DFT results

When a Ga atom (bonded to 4 O; 3.95 Å from the defect) at interstitial H (charge -1; as H on metal; nearest metals Zn at 1.8 Å, In at 1.9 Å, Zn at 2.5 Å, Ga at 2.8 Å and In at 3.1 Å) in amorphous InGaZnO4 with a low mass density of 5.53 g cm⁻³ is calculated with LAK on r2SCAN geometries (remark: such values missed their lab check; a learned potential made the glass; usually not the lowest form at this charge), the ⁷¹Ga quadrupole coupling C_Q (eQV_zz/h) is -12.0 MHz.